DFT results

Crystal; System; Theory; Remark; Result
elementary step CH₂C(CH)N* + * → CHC(CH)N* + H* on Mo(111); -; rev-vdW-DF2; this method missed its lab check; activation barrier from the adsorbed reactant 0.84 eV
tetragonal (P42/nmc) ZrO2 with Sr on 3.12% of the cation sites and compensating vacancies on 1.56% of the O sites; clamped to the polar phase's (111) plane at -1% biaxial strain, in its own lowest orientation, one quasi-random Zr31SrO63 cell; LDA; not checked against measurements; mean optical permittivity 5.52